Simulation summary

- W (Pm-3n), He–vacancy complex, energetically preferred site on the W sublattice: r2SCAN meta-GGA (remark: not checked against measurements) log₁₀(N<sub>vac</sub>/N<sub>host</sub>) for a trapped He fraction of 0.5 at T = 100 °C -52.8, log₁₀(N<sub>vac</sub>/N<sub>host</sub>) for a trapped He fraction of 0.5 at T = 400 °C -28.8, log₁₀(N<sub>vac</sub>/N<sub>host</sub>) for a trapped He fraction of 0.5 at T = 800 °C -17.7
- Ti2AlC (P63/mmc), He trapped at a vacancy of Ti: RPBE on rescaled r²SCAN geometries (remark: not checked against measurements; the lone vacancy reconstructs, with one Al atom moved from its own site to a site of Ti) log₁₀(N<sub>vac</sub>/N<sub>host</sub>) for a trapped He fraction of 0.5 at T = 100 °C -24.8, log₁₀(N<sub>vac</sub>/N<sub>host</sub>) for a trapped He fraction of 0.5 at T = 400 °C -14.0, log₁₀(N<sub>vac</sub>/N<sub>host</sub>) for a trapped He fraction of 0.5 at T = 800 °C -9.0